α-quartz SiO2(10-10) at 7.6 vicinal silanol groups/nm², etch step (*O)2SiF2 + HF(g) + HF(g) → (*O)SiF3 + *OH + HF(g) (HF breaking the Si-O back bond, with a second HF as the proton's relay; once the site has reacted with 1 HF), supercell cross-section 1.31 nm² by HSE06-D3(BJ)//r²SCAN+rVV10 with a CCSD(T) cluster correction (remark: not checked against measurements; a better way to the gas may need less) → desorption energy of the gaseous product 0.23 eV